Relaxed structures from a DFT study of P at the coincidence interface of Cu(111) with Al-terminated wurtzite AlN(0001)

They can include metastable forms and reference structures, such as a clean host or a free molecule. Learned potentials proposed many of the starting structures, and made any amorphous part.

A periodic cell (Al36Cu90N36P), relaxed in r2SCAN with the first 31 atoms held:
163
Lattice="8.849 2.1896 0 -6.3207 6.5687 0 0 0 24.834" pbc="T T T"
Al -0.415 1.695 21.163
Al 2.532 2.424 21.188
Al 5.483 3.158 21.188
Al -2.521 3.887 21.188
Al 0.422 4.62 21.188
Al 3.372 5.347 21.188
Al -4.635 6.074 21.163
Al -1.684 6.802 21.188
Al 1.267 7.54 21.163
N 2.532 8.752 21.696
N -2.098 2.185 21.773
N 0.848 2.913 21.769
N 1.684 5.836 21.773
N 4.638 6.561 21.769
N -3.369 7.286 21.773
N -0.419 8.024 21.769
N 3.796 3.643 21.854
N -1.261 5.103 21.875
Cu 6.308 2.039 23.657
Cu -1.423 2.164 23.677
Cu 3.806 2.225 23.672
Cu 1.15 2.269 23.657
Cu 2.563 4.343 23.672
Cu 5.019 4.361 23.672
Cu 1.365 6.432 23.677
Cu 3.929 6.621 23.657
Cu -3.725 6.712 23.677
Cu 2.532 8.752 23.653
Cu -0.07 4.348 23.751
Cu -2.51 4.449 23.751
Cu -1.202 6.512 23.751
Cu 5.042 1.445 0.902
Cu -0.019 1.452 0.857
Cu 2.5 1.49 0.885
Cu -1.271 3.621 0.939
Cu 3.796 3.642 0.908
Cu 6.307 3.597 0.885
Cu 1.27 3.662 0.901
Cu 0.027 5.834 0.939
Cu 2.58 5.84 0.884
Cu 5.076 5.82 0.902
Cu -5.044 5.852 0.857
Cu -2.538 5.851 0.94
Cu 1.279 8.003 0.857
Cu 1.262 0.716 2.953
Cu -2.528 2.897 2.976
Cu 0.008 2.904 2.971
Cu 2.528 2.913 2.974
Cu 5.054 2.904 2.973
Cu 7.589 2.904 2.952
Cu -3.796 5.093 2.971
Cu -1.262 5.096 2.987
Cu 1.276 5.101 2.977
Cu 3.799 5.096 2.974
Cu -2.535 7.293 2.977
Cu 0.001 7.293 2.971
Cu 2.531 7.29 2.953
Cu -1.263 2.178 5.031
Cu 1.267 2.173 5.028
Cu 3.787 2.174 5.037
Cu 6.321 2.181 5.028
Cu -2.532 4.367 5.039
Cu 0.001 4.363 5.039
Cu 2.528 4.371 5.037
Cu 5.06 4.362 5.036
Cu -3.794 6.553 5.033
Cu -1.264 6.557 5.04
Cu 1.26 6.557 5.032
Cu 3.786 6.555 5.028
Cu 2.527 8.745 5.019
Cu 0 1.444 7.091
Cu 2.522 1.435 7.108
Cu 5.05 1.447 7.091
Cu -1.27 3.637 7.109
Cu 1.267 3.63 7.091
Cu 3.79 3.632 7.087
Cu 6.325 3.631 7.107
Cu -5.06 5.818 7.091
Cu -2.525 5.819 7.111
Cu -0.006 5.816 7.109
Cu 2.522 5.828 7.107
Cu 5.05 5.817 7.09
Cu 1.258 8.013 7.091
Cu 0.01 2.936 9.143
Cu 5.045 2.912 9.15
Cu -3.773 5.06 9.144
Cu 3.782 5.079 9.15
Cu -0.042 7.273 9.143
Cu 1.262 0.701 9.154
Cu -2.536 2.898 9.163
Cu 2.539 2.901 9.15
Cu 7.59 2.907 9.154
Cu -1.268 5.09 9.219
Cu 1.263 5.088 9.163
Cu -2.532 7.283 9.165
Cu 2.514 7.282 9.156
Cu -1.254 2.201 11.208
Cu 1.275 2.155 11.2
Cu 6.329 2.192 11.198
Cu -3.781 6.526 11.211
Cu 1.232 6.545 11.209
Cu 3.764 6.543 11.202
P 2.529 8.742 11.163
Cu 3.807 2.166 11.283
Cu 2.514 4.346 11.284
Cu -2.543 4.352 11.332
Cu 0.009 4.358 11.331
Cu 5.051 4.377 11.28
Cu -1.27 6.565 11.332
Al 2.977 0.741 13.591
Al 0.837 2.924 13.589
Al 3.794 3.641 13.571
Al -4.194 4.371 13.59
Al 6.715 4.381 13.591
Al -1.26 5.099 13.598
Al 1.695 5.799 13.591
Al -0.427 8.005 13.591
Al 2.531 8.749 13.644
N -0.432 1.698 14.226
N 2.525 2.431 14.246
N 5.477 3.146 14.245
N 3.384 5.346 14.247
N -4.622 6.083 14.226
N 1.27 7.519 14.226
N -2.523 3.89 14.26
N 0.419 4.612 14.26
N -1.678 6.798 14.26
Al -0.424 1.7 16.144
Al 2.531 2.427 16.148
Al 5.479 3.154 16.147
Al 3.376 5.343 16.148
Al -4.625 6.076 16.144
Al 1.265 7.527 16.144
Al -2.526 3.887 16.157
Al 0.423 4.612 16.157
Al -1.68 6.803 16.157
N 2.531 8.75 16.742
N 0.846 2.909 16.764
N 3.795 3.641 16.764
N 6.741 4.372 16.763
N -1.261 5.101 16.772
N 1.689 5.827 16.763
N 4.636 6.562 16.764
N -3.365 7.293 16.763
N -0.417 8.022 16.764
Al 0.848 2.912 18.667
Al 3.796 3.642 18.661
Al 6.744 4.375 18.666
Al -1.261 5.102 18.666
Al 1.687 5.829 18.666
Al 4.637 6.56 18.667
Al -3.365 7.292 18.666
Al -0.419 8.023 18.667
Al 2.531 8.751 18.655
N -0.419 1.699 19.257
N 2.538 2.428 19.284
N 5.476 3.16 19.284
N -2.523 3.89 19.285
N 0.42 4.615 19.285
N 3.373 5.339 19.284
N -4.629 6.075 19.257
N -1.68 6.801 19.285
N 1.265 7.533 19.257

A periodic cell (Al36Cu90N36P), relaxed in r2SCAN with the first 31 atoms held:
163
Lattice="8.849 2.1896 0 -6.3207 6.5687 0 0 0 24.834" pbc="T T T"
Al -0.415 1.695 21.163
Al 2.532 2.424 21.188
Al 5.483 3.158 21.188
Al -2.521 3.887 21.188
Al 0.422 4.62 21.188
Al 3.372 5.347 21.188
Al -4.635 6.074 21.163
Al -1.684 6.802 21.188
Al 1.267 7.54 21.163
N 2.532 8.752 21.696
N -2.098 2.185 21.773
N 0.848 2.913 21.769
N 1.684 5.836 21.773
N 4.638 6.561 21.769
N -3.369 7.286 21.773
N -0.419 8.024 21.769
N 3.796 3.643 21.854
N -1.261 5.103 21.875
Cu 6.308 2.039 23.657
Cu -1.423 2.164 23.677
Cu 3.806 2.225 23.672
Cu 1.15 2.269 23.657
Cu 2.563 4.343 23.672
Cu 5.019 4.361 23.672
Cu 1.365 6.432 23.677
Cu 3.929 6.621 23.657
Cu -3.725 6.712 23.677
Cu 2.532 8.752 23.653
Cu -0.07 4.348 23.751
Cu -2.51 4.449 23.751
Cu -1.202 6.512 23.751
Cu -0.044 1.496 0.856
Cu 2.476 1.529 0.879
Cu 5.019 1.483 0.903
Cu 6.283 3.639 0.884
Cu -1.297 3.662 0.941
Cu 1.247 3.703 0.902
Cu 3.771 3.683 0.907
Cu -5.064 5.891 0.857
Cu -2.564 5.892 0.935
Cu 0.007 5.875 0.94
Cu 2.555 5.882 0.887
Cu 5.05 5.861 0.904
Cu 1.254 8.045 0.859
Cu 1.214 0.8 2.949
Cu 7.54 2.987 2.95
Cu 2.484 7.37 2.949
Cu -2.579 2.977 2.977
Cu -0.039 2.987 2.973
Cu 2.483 2.988 2.971
Cu 5.008 2.985 2.97
Cu -3.841 5.175 2.973
Cu -1.308 5.177 2.984
Cu 1.231 5.178 2.98
Cu 3.749 5.177 2.973
Cu -2.582 7.372 2.975
Cu -0.045 7.372 2.973
Cu -0.073 0.106 5.014
Cu -1.334 2.297 5.024
Cu 1.199 2.293 5.028
Cu 3.726 2.293 5.038
Cu 6.253 2.297 5.025
Cu -2.594 4.479 5.038
Cu -0.067 4.484 5.046
Cu 2.461 4.478 5.038
Cu 4.977 4.482 5.035
Cu -3.864 6.673 5.026
Cu -1.334 6.674 5.041
Cu 1.193 6.669 5.03
Cu 3.716 6.676 5.024
Cu -0.097 1.602 7.078
Cu 2.443 1.599 7.097
Cu 4.97 1.597 7.105
Cu -1.35 3.783 7.118
Cu 1.175 3.786 7.109
Cu 3.69 3.781 7.117
Cu 6.215 3.794 7.077
Cu -5.153 5.98 7.084
Cu -2.622 5.972 7.099
Cu -0.096 5.977 7.117
Cu 2.434 5.971 7.09
Cu 4.955 5.981 7.084
Cu 1.164 8.162 7.083
Cu 1.15 0.895 9.114
Cu -2.666 3.104 9.142
Cu 7.431 3.092 9.103
Cu 2.407 7.473 9.133
Cu -0.098 3.094 9.175
Cu 2.415 3.086 9.19
Cu 4.931 3.098 9.163
Cu -3.917 5.279 9.154
Cu -1.382 5.274 9.183
Cu 1.16 5.312 9.167
Cu 3.68 5.282 9.153
Cu -2.615 7.452 9.158
Cu -0.122 7.472 9.193
Cu -0.148 0.229 11.143
Cu -1.419 2.424 11.172
P 1.092 2.434 11.177
Cu -3.952 6.796 11.205
Cu 3.633 6.79 11.236
Cu 3.667 2.382 11.274
Cu 6.192 2.425 11.255
Cu -2.682 4.612 11.291
Cu -0.138 4.642 11.261
Cu 2.409 4.59 11.264
Cu 4.927 4.6 11.291
Cu 1.134 6.811 11.29
Cu -1.417 6.788 11.358
Al 0.883 2.84 13.638
Al 3.849 3.603 13.584
Al 6.755 4.311 13.585
Al -1.24 5.051 13.586
Al 1.728 5.765 13.586
Al 4.676 6.51 13.58
Al -3.296 7.242 13.606
Al -0.375 7.956 13.599
Al 2.561 8.665 13.616
N -0.394 1.63 14.226
N 2.578 2.378 14.235
N -2.495 3.831 14.248
N 0.453 4.548 14.226
N -4.586 6.033 14.241
N 5.518 3.091 14.257
N 3.412 5.297 14.254
N -1.632 6.747 14.267
N 1.3 7.46 14.262
Al -0.4 1.655 16.144
Al 2.565 2.39 16.145
Al -2.505 3.849 16.148
Al 0.446 4.575 16.142
Al 5.507 3.116 16.155
Al 3.399 5.309 16.152
Al -4.604 6.04 16.151
Al -1.652 6.767 16.162
Al 1.289 7.489 16.163
N 0.872 2.873 16.75
N 3.821 3.607 16.764
N 6.767 4.338 16.763
N -1.236 5.062 16.764
N 1.709 5.785 16.767
N 4.661 6.526 16.767
N -3.34 7.259 16.764
N -0.395 7.987 16.775
N 2.554 8.714 16.755
Al 0.861 2.893 18.661
Al 3.809 3.623 18.661
Al 6.757 4.357 18.666
Al -1.247 5.081 18.662
Al 1.699 5.807 18.668
Al 4.651 6.54 18.669
Al -3.352 7.272 18.667
Al -0.407 8.004 18.673
Al 2.544 8.732 18.661
N -0.406 1.683 19.256
N 2.549 2.411 19.282
N 5.488 3.144 19.284
N -2.51 3.873 19.285
N 0.43 4.595 19.284
N 3.385 5.321 19.284
N -4.616 6.057 19.259
N -1.668 6.781 19.285
N 1.277 7.513 19.259

A periodic cell (Al36Cu90N36P), relaxed in r2SCAN with the first 31 atoms held:
163
Lattice="8.849 2.1896 0 -6.3207 6.5687 0 0 0 24.834" pbc="T T T"
Al -0.415 1.695 21.163
Al 2.532 2.424 21.188
Al 5.483 3.158 21.188
Al -2.521 3.887 21.188
Al 0.422 4.62 21.188
Al 3.372 5.347 21.188
Al -4.635 6.074 21.163
Al -1.684 6.802 21.188
Al 1.267 7.54 21.163
N 2.532 8.752 21.696
N -2.098 2.185 21.773
N 0.848 2.913 21.769
N 1.684 5.836 21.773
N 4.638 6.561 21.769
N -3.369 7.286 21.773
N -0.419 8.024 21.769
N 3.796 3.643 21.854
N -1.261 5.103 21.875
Cu 6.308 2.039 23.657
Cu -1.423 2.164 23.677
Cu 3.806 2.225 23.672
Cu 1.15 2.269 23.657
Cu 2.563 4.343 23.672
Cu 5.019 4.361 23.672
Cu 1.365 6.432 23.677
Cu 3.929 6.621 23.657
Cu -3.725 6.712 23.677
Cu 2.532 8.752 23.653
Cu -0.07 4.348 23.751
Cu -2.51 4.449 23.751
Cu -1.202 6.512 23.751
Cu 0.008 1.408 0.857
Cu 2.528 1.445 0.889
Cu 5.065 1.401 0.905
Cu -1.245 3.574 0.936
Cu 1.296 3.617 0.901
Cu 3.822 3.599 0.906
Cu 6.337 3.554 0.884
Cu -5.017 5.81 0.859
Cu -2.512 5.81 0.942
Cu 0.054 5.789 0.936
Cu 2.602 5.796 0.88
Cu 5.104 5.774 0.901
Cu 1.304 7.957 0.856
Cu 1.313 0.632 2.956
Cu -2.479 2.809 2.979
Cu 0.056 2.817 2.97
Cu 2.581 2.824 2.972
Cu 5.106 2.819 2.97
Cu 7.639 2.816 2.951
Cu -3.745 5.005 2.97
Cu -1.212 5.009 2.984
Cu 1.324 5.014 2.975
Cu 3.845 5.011 2.968
Cu -2.484 7.205 2.985
Cu 0.052 7.206 2.969
Cu 2.582 7.201 2.95
Cu -1.19 2.049 5.03
Cu 3.87 2.048 5.036
Cu 1.341 2.053 5.03
Cu 6.395 2.054 5.029
Cu -2.454 4.237 5.04
Cu 0.073 4.236 5.041
Cu 2.598 4.234 5.032
Cu 5.123 4.241 5.032
Cu -3.725 6.421 5.029
Cu -1.189 6.429 5.039
Cu 1.335 6.428 5.027
Cu 3.861 6.425 5.027
Cu 2.601 8.617 5.016
Cu 0.099 1.278 7.078
Cu 2.628 1.267 7.082
Cu -1.171 3.462 7.118
Cu 1.36 3.468 7.118
Cu 3.885 3.455 7.089
Cu 6.409 3.474 7.095
Cu -4.968 5.645 7.092
Cu 0.093 5.647 7.11
Cu 2.618 5.642 7.088
Cu -2.433 5.655 7.101
Cu 5.153 5.651 7.102
Cu -1.163 7.841 7.104
Cu 1.358 7.844 7.083
Cu 1.393 0.5 9.132
Cu 2.649 2.671 9.145
Cu 7.707 2.726 9.118
Cu 3.926 4.847 9.133
Cu 2.637 7.056 9.128
Cu -2.412 2.695 9.2
Cu 0.126 2.694 9.168
Cu 5.175 2.69 9.159
Cu -3.68 4.881 9.15
Cu -1.182 4.873 9.183
Cu 1.373 4.88 9.193
Cu -2.407 7.078 9.167
Cu 0.113 7.076 9.152
Cu 6.49 1.938 11.202
Cu 2.664 4.063 11.225
P 1.452 6.243 11.172
Cu -3.632 6.286 11.244
Cu 3.947 6.29 11.175
Cu 2.674 8.475 11.151
Cu -1.106 1.904 11.277
Cu 1.408 1.881 11.264
Cu 3.955 1.921 11.299
Cu 0.108 4.085 11.287
Cu 5.197 4.106 11.295
Cu -1.083 6.319 11.27
Cu -2.397 4.115 11.353
Al -0.036 0.085 13.613
Al 2.924 0.794 13.58
Al 5.841 1.527 13.607
Al -2.152 2.246 13.599
Al 0.813 2.96 13.584
Al 3.763 3.697 13.572
Al -4.22 4.45 13.588
Al -1.297 5.149 13.594
Al 1.656 5.907 13.638
N 0.4 4.674 14.228
N 3.348 5.415 14.219
N -4.665 6.144 14.243
N -1.714 6.855 14.249
N 1.224 7.609 14.234
N -0.463 1.772 14.263
N 2.499 2.488 14.252
N 5.438 3.224 14.263
N -2.555 3.945 14.261
Al 0.403 4.654 16.142
Al 3.355 5.39 16.136
Al 1.24 7.585 16.148
Al -0.445 1.744 16.163
Al 2.509 2.468 16.15
Al 5.454 3.204 16.159
Al -2.548 3.928 16.158
Al -4.652 6.12 16.15
Al -1.704 6.846 16.151
N 1.667 5.873 16.748
N -0.019 0.035 16.757
N 2.935 0.765 16.766
N 5.876 1.497 16.765
N -2.131 2.226 16.775
N 0.827 2.957 16.767
N 3.769 3.689 16.763
N -4.234 4.412 16.762
N -1.278 5.141 16.763
Al -0.008 0.016 18.662
Al 2.945 0.745 18.668
Al 5.887 1.478 18.668
Al -2.118 2.209 18.673
Al 0.837 2.938 18.669
Al 3.782 3.668 18.661
Al -4.223 4.393 18.666
Al -1.271 5.125 18.661
Al 1.675 5.853 18.659
N -0.429 1.722 19.259
N 2.527 2.45 19.284
N 5.463 3.181 19.284
N -2.533 3.914 19.285
N 0.41 4.638 19.284
N 3.361 5.362 19.282
N -4.639 6.095 19.258
N -1.69 6.821 19.285
N 1.253 7.553 19.256

A periodic cell (Al36Cu90N36P), relaxed in r2SCAN with the first 31 atoms held:
163
Lattice="8.849 2.1896 0 -6.3207 6.5687 0 0 0 24.834" pbc="T T T"
Al -0.415 1.695 21.163
Al 2.532 2.424 21.188
Al 5.483 3.158 21.188
Al -2.521 3.887 21.188
Al 0.422 4.62 21.188
Al 3.372 5.347 21.188
Al -4.635 6.074 21.163
Al -1.684 6.802 21.188
Al 1.267 7.54 21.163
N 2.532 8.752 21.696
N -2.098 2.185 21.773
N 0.848 2.913 21.769
N 1.684 5.836 21.773
N 4.638 6.561 21.769
N -3.369 7.286 21.773
N -0.419 8.024 21.769
N 3.796 3.643 21.854
N -1.261 5.103 21.875
Cu 6.308 2.039 23.657
Cu -1.423 2.164 23.677
Cu 3.806 2.225 23.672
Cu 1.15 2.269 23.657
Cu 2.563 4.343 23.672
Cu 5.019 4.361 23.672
Cu 1.365 6.432 23.677
Cu 3.929 6.621 23.657
Cu -3.725 6.712 23.677
Cu 2.532 8.752 23.653
Cu -0.07 4.348 23.751
Cu -2.51 4.449 23.751
Cu -1.202 6.512 23.751
Cu -0.014 1.5 0.855
Cu 2.507 1.536 0.878
Cu 5.049 1.491 0.9
Cu 6.313 3.646 0.887
Cu -1.267 3.67 0.941
Cu 1.275 3.71 0.902
Cu 3.802 3.688 0.904
Cu -5.036 5.899 0.856
Cu -2.53 5.898 0.936
Cu 0.036 5.882 0.937
Cu 2.586 5.891 0.884
Cu 5.081 5.866 0.903
Cu 1.287 8.051 0.859
Cu 1.274 0.813 2.947
Cu -2.518 2.993 2.978
Cu 0.017 3 2.971
Cu 2.542 3.003 2.968
Cu 5.068 2.998 2.968
Cu 7.599 3 2.95
Cu -3.784 5.188 2.966
Cu -1.248 5.191 2.988
Cu 1.29 5.194 2.977
Cu 3.809 5.188 2.967
Cu -2.521 7.388 2.972
Cu 0.015 7.386 2.967
Cu 2.544 7.384 2.954
Cu 0.017 0.127 5.012
Cu -1.252 2.316 5.029
Cu 1.286 2.314 5.021
Cu 3.815 2.315 5.031
Cu 6.34 2.317 5.024
Cu -2.513 4.506 5.035
Cu 0.025 4.502 5.044
Cu 2.548 4.499 5.036
Cu 5.071 4.503 5.031
Cu -3.775 6.694 5.022
Cu -1.244 6.696 5.038
Cu 1.279 6.693 5.031
Cu 3.804 6.687 5.021
Cu 0.015 1.63 7.068
Cu 2.557 1.626 7.082
Cu 5.087 1.631 7.101
Cu -1.246 3.822 7.097
Cu 1.298 3.808 7.113
Cu 3.82 3.815 7.098
Cu 6.329 3.817 7.1
Cu -5.039 5.997 7.069
Cu -2.501 6.007 7.102
Cu 0.021 5.999 7.113
Cu 2.544 5.997 7.093
Cu 5.075 6.005 7.088
Cu 1.284 8.194 7.082
Cu 1.271 0.928 9.093
Cu 0.02 3.134 9.145
Cu 7.595 3.134 9.122
Cu -3.766 5.322 9.141
Cu 3.82 5.339 9.147
Cu -2.484 7.495 9.144
Cu 2.541 7.498 9.13
Cu -2.506 3.138 9.151
Cu 2.579 3.119 9.164
Cu 5.079 3.134 9.186
Cu -1.237 5.317 9.205
Cu 1.294 5.301 9.182
Cu 0.044 7.49 9.164
Cu 0.028 0.258 11.146
Cu -1.217 2.448 11.219
Cu 1.289 2.436 11.172
P 3.845 2.515 11.188
Cu -3.773 6.84 11.184
Cu 3.81 6.842 11.211
Cu 6.365 2.444 11.259
Cu 0.039 4.623 11.327
Cu -2.514 4.654 11.287
Cu 2.551 4.655 11.274
Cu 5.116 4.678 11.281
Cu -1.241 6.829 11.322
Cu 1.282 6.837 11.286
Al 0.798 2.861 13.593
Al 3.786 3.565 13.619
Al 6.727 4.316 13.577
Al -1.277 5.057 13.589
Al 1.686 5.751 13.59
Al 4.643 6.489 13.583
Al -3.391 7.224 13.646
Al -0.383 7.946 13.607
Al 2.528 8.677 13.613
N -0.44 1.628 14.248
N 2.501 2.369 14.234
N 5.475 3.085 14.232
N 3.374 5.271 14.244
N -1.689 6.765 14.243
N -2.528 3.831 14.254
N 0.404 4.563 14.255
N -4.64 5.998 14.264
N 1.281 7.455 14.268
Al 2.515 2.386 16.146
Al 5.479 3.114 16.145
Al -0.429 1.655 16.153
Al -2.532 3.847 16.152
Al 0.414 4.576 16.154
Al 3.369 5.3 16.152
Al -4.64 6.026 16.166
Al -1.685 6.77 16.154
Al 1.268 7.486 16.167
N 0.837 2.875 16.765
N 3.79 3.596 16.755
N 6.734 4.335 16.764
N -1.27 5.069 16.766
N 1.686 5.783 16.772
N 4.631 6.514 16.771
N -3.373 7.256 16.759
N -0.422 7.984 16.765
N 2.526 8.713 16.767
Al 0.843 2.893 18.668
Al 3.792 3.619 18.658
Al 6.74 4.354 18.667
Al -1.265 5.082 18.664
Al 1.684 5.806 18.672
Al 4.635 6.535 18.672
Al -3.369 7.271 18.666
Al -0.423 8.003 18.669
Al 2.528 8.732 18.668
N -0.423 1.682 19.26
N 2.534 2.409 19.281
N 5.472 3.141 19.283
N -2.525 3.871 19.286
N 0.414 4.597 19.286
N 3.371 5.316 19.285
N -4.63 6.054 19.259
N -1.683 6.782 19.285
N 1.261 7.512 19.26

A periodic cell (Al36Cu90N36P), relaxed in r2SCAN with the first 31 atoms held:
163
Lattice="8.849 2.1896 0 -6.3207 6.5687 0 0 0 24.834" pbc="T T T"
Al -0.415 1.695 21.163
Al 2.532 2.424 21.188
Al 5.483 3.158 21.188
Al -2.521 3.887 21.188
Al 0.422 4.62 21.188
Al 3.372 5.347 21.188
Al -4.635 6.074 21.163
Al -1.684 6.802 21.188
Al 1.267 7.54 21.163
N 2.532 8.752 21.696
N -2.098 2.185 21.773
N 0.848 2.913 21.769
N 1.684 5.836 21.773
N 4.638 6.561 21.769
N -3.369 7.286 21.773
N -0.419 8.024 21.769
N 3.796 3.643 21.854
N -1.261 5.103 21.875
Cu 6.308 2.039 23.657
Cu -1.423 2.164 23.677
Cu 3.806 2.225 23.672
Cu 1.15 2.269 23.657
Cu 2.563 4.343 23.672
Cu 5.019 4.361 23.672
Cu 1.365 6.432 23.677
Cu 3.929 6.621 23.657
Cu -3.725 6.712 23.677
Cu 2.532 8.752 23.653
Cu -0.07 4.348 23.751
Cu -2.51 4.449 23.751
Cu -1.202 6.512 23.751
Cu -0.084 1.473 0.855
Cu 2.434 1.507 0.88
Cu 4.976 1.462 0.901
Cu -1.336 3.643 0.935
Cu 6.241 3.618 0.879
Cu 1.207 3.682 0.904
Cu 3.731 3.66 0.909
Cu 5.009 5.84 0.899
Cu -5.109 5.87 0.857
Cu -2.608 5.872 0.934
Cu -0.038 5.851 0.942
Cu 2.512 5.859 0.889
Cu 1.215 8.021 0.857
Cu 7.457 2.942 2.945
Cu 1.133 0.756 2.953
Cu -2.658 2.938 2.966
Cu -0.121 2.944 2.969
Cu 2.403 2.946 2.973
Cu 4.928 2.942 2.971
Cu -3.928 5.133 2.964
Cu -1.392 5.136 2.983
Cu 1.147 5.135 2.98
Cu 3.667 5.135 2.969
Cu -2.664 7.33 2.975
Cu -0.129 7.327 2.971
Cu 2.4 7.327 2.953
Cu -1.456 2.233 5.014
Cu 1.079 2.23 5.026
Cu 3.606 2.23 5.038
Cu 6.128 2.229 5.026
Cu 8.654 2.234 5.012
Cu -2.726 4.425 5.027
Cu -0.189 4.422 5.037
Cu 2.34 4.418 5.036
Cu 4.864 4.425 5.024
Cu -3.981 6.607 5.031
Cu -1.457 6.61 5.046
Cu 1.071 6.607 5.029
Cu 3.591 6.612 5.025
Cu -0.255 1.521 7.07
Cu 2.284 1.512 7.095
Cu 4.801 1.514 7.113
Cu -1.527 3.712 7.081
Cu 1.016 3.706 7.096
Cu 3.545 3.707 7.094
Cu 6.06 3.71 7.072
Cu -5.319 5.898 7.081
Cu -2.779 5.89 7.126
Cu -0.255 5.893 7.116
Cu 2.264 5.887 7.103
Cu 4.785 5.904 7.082
Cu 1.006 8.078 7.08
Cu 0.95 0.809 9.13
Cu -2.886 2.999 9.112
Cu -0.312 2.993 9.11
Cu 2.244 2.984 9.146
Cu 7.268 3.003 9.101
Cu 2.206 7.362 9.139
Cu 4.74 3 9.161
Cu -4.134 5.188 9.156
Cu -1.572 5.181 9.204
Cu 0.953 5.176 9.186
Cu 3.459 5.18 9.167
Cu -2.837 7.364 9.191
Cu -0.311 7.396 9.174
Cu -1.643 2.294 11.133
Cu 0.883 2.29 11.185
Cu 5.974 2.315 11.232
Cu 8.466 2.288 11.152
Cu -2.955 4.494 11.241
P -0.476 4.486 11.19
Cu 3.41 2.299 11.303
Cu 2.143 4.452 11.313
Cu 4.691 4.489 11.261
Cu -4.19 6.676 11.264
Cu -1.647 6.729 11.341
Cu 0.881 6.651 11.28
Cu 3.383 6.665 11.282
Al 0.972 2.874 13.638
Al 3.881 3.607 13.589
Al -4.129 4.342 13.578
Al 6.808 4.307 13.596
Al -1.152 5.042 13.637
Al 1.814 5.805 13.603
Al -6.215 6.528 13.597
Al -3.264 7.26 13.59
Al -0.319 7.965 13.592
N -0.333 1.672 14.234
N -2.437 3.84 14.225
N 0.537 4.582 14.249
N -1.584 6.746 14.24
N 2.641 2.381 14.276
N 5.559 3.097 14.253
N 3.481 5.309 14.268
N -4.535 6.046 14.251
N 1.364 7.502 14.257
Al -0.356 1.674 16.149
Al -2.466 3.857 16.141
Al 2.606 2.397 16.169
Al 5.541 3.124 16.152
Al 0.5 4.59 16.155
Al 3.444 5.32 16.162
Al -4.566 6.052 16.155
Al -1.617 6.775 16.152
Al 1.332 7.51 16.159
N -2.047 2.158 16.758
N 0.912 2.887 16.764
N 3.861 3.619 16.775
N -4.145 4.349 16.768
N -1.196 5.07 16.755
N 1.754 5.807 16.771
N -6.256 6.542 16.759
N -3.298 7.263 16.772
N -0.361 7.993 16.767
Al -2.072 2.173 18.664
Al 0.883 2.9 18.669
Al 3.832 3.63 18.668
Al -4.175 4.358 18.67
Al -1.226 5.086 18.658
Al 1.722 5.817 18.671
Al -6.284 6.551 18.664
Al -3.329 7.276 18.672
Al -0.387 8.008 18.67
N -0.388 1.69 19.258
N 2.57 2.415 19.284
N 5.51 3.147 19.284
N -2.489 3.878 19.284
N 0.451 4.604 19.283
N 3.406 5.328 19.286
N -4.598 6.062 19.26
N -1.647 6.784 19.286
N 1.295 7.521 19.259
